First-principles data

hexagonal Ta<sub>5</sub>N<sub>6</sub> (P6<sub>3</sub>/mcm), diffusion of interstitial hydrogen, at the highest-energy transition state for diffusion along [001], H coordinated by 1 N by DFT-r2SCAN (remark: the real crystal is probably full of vacancies, unlike this ideal one) -> shortest H-N interatomic distance 1.42 Å, d(H–nearest ideal N site) 1.43 Å, jump length of H 2.29 Å